Simulation summary

r2SCAN+rVV10 run on AgLuTe2 (space group P-42_1m) finished: E above hull = 5 meV per atom, atomisation energy per atom = 4.19 eV atom⁻¹, crystallographic density Dx = 7.96 g/cm3, formation energy per atom including spin-orbit coupling = -0.984 eV atom⁻¹; vs experiment: AgLuTe2 (trigonal, CuScS2 type, P3m1): density = 8.06 g/cm³ (X-ray)
r2SCAN meta-GGA run on Ti5Si2Te2 (space group Cmce) finished: 3d orbital population per Ti atom (occupied states) = 3.1, centroid of the occupied Ti 3d PDOS (EF = 0) = -1.83 eV, 3p orbital population per Si atom (occupied states) = 3.1, centroid of the occupied Si 3p PDOS (EF = 0) = -3.52 eV, 5s orbital population per Te atom (occupied states) = 1.7, centroid of the occupied Te 5s PDOS (EF = 0) = -12.79 eV
r2SCAN meta-GGA run on EuBeH4 (space group Pnma) finished: saturation magnetization = 1.39 T
r2SCAN meta-GGA run on ScPt2Zn (space group I4/mmm) finished: ε2 at 3 eV excluding the intraband (Drude) term = 14, ε2 at 5 eV excluding the intraband (Drude) term = 8.7
r2SCAN meta-GGA run on IrAsTe (space group P21/c) finished: E above hull = 7 meV per atom, atomisation energy per atom = 4.58 eV atom⁻¹, crystallographic density Dx = 10.57 g/cm3, formation energy per atom including spin-orbit coupling = -0.482 eV atom⁻¹; vs experiment: IrAsTe (pyrite-type derivative): density = 11.19 g/cm³ (298 K, X-ray density)
r2SCAN meta-GGA run on Sn2Pd2Sc (space group Pmmn) finished: bulk modulus = 107 GPa
r2SCAN+rVV10 shifted to the HSE06 gap run on beta-Tl2UO8Te2 finished: refractive index n for 589 nm light polarised at 5° to the c axis = 2.14, nb(589 nm) = 2.17, 589 nm index of refraction with vibration direction approximately normal to (100) = 2.21
r2SCAN meta-GGA run on La2Mg5Zn12 (space group R-3m) finished: optical reflectivity R at 450 nm = 64 %, optical reflectivity R at 550 nm = 71 %, optical reflectivity R at 633 nm = 69 %, optical reflectivity R at 650 nm = 68 %
r2SCAN shifted to the HSE06 gap run on Ag2AuGaF6 (space group C2/m) finished: lowest photon energy with direct absorption coefficient α_dir ≥ 1 μm⁻¹ = 3.08 eV, theoretical onset energy in excess of the band gap Eg = 0.24 eV, lowest photon energy with direct absorption coefficient α_dir ≥ 10 μm⁻¹ = 3.63 eV, α at 589 nm (direct transitions only) = 0.00 per μm, ideal solar cell efficiency for a 0.5 μm thick absorber with direct absorption only = 3.7 %
r2SCAN meta-GGA run on CuIrGd (space group Imma) finished: average net Bader charge per Gd atom = 1.45 e, average net Bader charge per Ir atom = -1.26 e, average net Bader charge per Cu atom = -0.19 e
r2SCAN meta-GGA run on ZnRuSr2N (space group P4/mmm) finished: average net Bader charge per Sr atom = 1.32 e, average net Bader charge per Ru atom = -0.37 e, average net Bader charge per Zn atom = -0.87 e, average net Bader charge per N atom = -1.41 e
r2SCAN+rVV10 run on AgSrTe2 (space group I4/mmm) finished: D(EF) with spin-orbit interaction = 0.11 per eV per atom
r2SCAN+rVV10 run on Ba2HfS4 (space group P21/m) finished: electron effective mass for density of states calculations = 0.72 m_0, NC (300 K) = 1.5e+19 cm⁻³, E_CB2 − E_CB1 = 0.61 eV, hole effective mass = 1.5 m_0, density of states effective mass of holes = 2.6 m_0, 300 K effective density of valence-band states NV = 1e+20 cm⁻³
r2SCAN meta-GGA run on AlNaAs2O7 (space group P2_1/c) finished: electron effective mass for density of states calculations = 0.47 m_0, NC (300 K) = 8e+18 cm⁻³, E_CB2 − E_CB1 = 1.40 eV, hole effective mass = 5.5 m_0, density of states effective mass of holes = 6.9 m_0, 300 K effective density of valence-band states NV = 4.6e+20 cm⁻³
r2SCAN+U run on NpRb2CsCl6 (space group P2_1/c) finished: average net Bader charge per Cs atom = 0.88 e, average net Bader charge per Rb atom = 0.88 e, average net Bader charge per Np atom = 2.11 e, average net Bader charge per Cl atom = -0.79 e
r2SCAN meta-GGA run on Al2GaZr (space group I4/mmm) finished: C11 = 198 GPa, C12 = 107 GPa, C13 = 42.5 GPa, C33 = 219 GPa, C44 = 92.7 GPa, C66 = 139 GPa
r2SCAN meta-GGA run on Ti2Co3Sn (space group P-3m1) finished: modulus of rigidity (G) = 96.2 GPa, Young's modulus of elasticity = 243 GPa, Poisson ratio (ν) = 0.26, crystallographic density Dx = 7.88 g/cm3, incompressibility K = 168 GPa, universal anisotropy index A^U = 0.20
r2SCAN meta-GGA run on InZnMg2 (space group I4/mmm) finished: unscreened free-carrier plasma energy ħω_p = 9.19 eV, lowest bulk plasmon energy = 11.62 eV, −ε1/ε2 at 633 nm = 0.76, solar absorptance at zero transmittance = 16 %, light transmittance τv of a 10 nm layer = 13 %, width of the photon-energy range with hyperbolic dispersion = 0.00 eV
r2SCAN meta-GGA run on Sc2GeSb (space group Cmcm) finished: ε2 at 3 eV excluding the intraband (Drude) term = 14, ε2 at 5 eV excluding the intraband (Drude) term = 8.9
r2SCAN+rVV10 run on NO2F (space group P2_1/c) finished: hole effective mass at 3 degrees from the crystallographic a direction = 7.6 m_0, hole effective mass along b = 8.4 m_0
r2SCAN meta-GGA run on AlAuTb (space group Pnma) (remark: metallic, and in good metals electrons carry most of the heat) finished: Pugh ratio (K/G) = 2.08, longitudinal wave velocity = 4.05 km/s, shear wave velocity = 2.19 km/s, average speed of sound = 2.45 km/s, Debye temperature (ΘD) = 265 K, minimal lattice thermal conductivity (k_min) = 0.62 W m-1 K-1
r2SCAN meta-GGA run on MgAg2TeSe4 (space group Imma) finished: atomic volume = 22.4 Å³ per atom
r2SCAN meta-GGA run on Al5NbHf6 (space group Cmmm) finished: optical reflectivity R at 450 nm = 56 %, optical reflectivity R at 550 nm = 55 %, optical reflectivity R at 633 nm = 57 %, optical reflectivity R at 650 nm = 58 %
r2SCAN meta-GGA run on Au3GeSb (space group C2/m) finished: atomic volume = 21.6 Å³ per atom